Calculated properties

r2SCAN molecular dynamics gives the recoil ejection of HfF from the surface of hydroxylated monoclinic HfO2(001), with 7.6 bridging OH per nm², then modified (added HF: 0.9 per nm²) (kick along the outward normal to the group HfF as a whole, which has 6 Hf-O bonds to the surface and whose Hf lies 1.90 Å below the highest atom, 1.06 nm² cell at 0 K) (remark: not checked against measurements; it probably comes clear as an ion, and the cost of making it neutral is counted; may be off, as the trajectory didn't conserve energy well) an outward kinetic energy left to the HfFO(OH)2 once it has escaped (estimated after a recoil of 18.02 eV) of 0.49 eV.